Computed values

Compound  Symmetry  Functional  Result
ordered Hf0.5Ti0.5O2  P21/m  DFT (PBEsol)  lattice constant a 6.176 Å; lattice constant b 3.849 Å; lattice constant c 9.273 Å; β of the conventional cell 91.36 °
GeMgN2  P3m1  MS2  electron effective mass 0.12 m_e